Computed values

Calculations on the aqueous equilibrium [CoCl5(H2O)]²⁻ ⇌ [CoCl5(OH)]³⁻ + H⁺ with LC-ωPBE-D3(BJ)/SMD//B3LYP-D4 with no outer waters and a literature proton hydration energy (remark: the same calculation in ωB97M-V/SMD missed its lab check; the method's mean absolute error on like measurements is 4.1 log units; a closed shell was kept, though an open one is lower; a species may have a lower form) yield an acid ionization constant (pK_a) at 25 °C of 19.9. With LC-ωPBE-D3(BJ)/SMD//B3LYP-D4 with no outer waters and a literature proton hydration energy, we obtain for the aqueous equilibrium [TaF(OH)5]⁻ ⇌ [TaOF(OH)4]²⁻ + H⁺ (remark: the same calculation in ωB97M-V/SMD missed its lab check; the method's mean absolute error on like measurements is 4.1 log units) an acid ionization constant (pK_a) at 25 °C of 14.2.